First-principles data

We ran r²SCAN on a (110)-oriented surface of Ga2Ni (space group Im-3m, No. 229) (spin-unpolarized) and found that its surface energy is 1.18 J/m². When the (103) surface of FeCo2Pd3 (space group P4/mmm) is calculated with r²SCAN, the surface energy is 1.90 J/m².